With r2SCAN, we obtain for NbPt12Al3 (P4/mmm) an E_f of -0.74 eV per atom.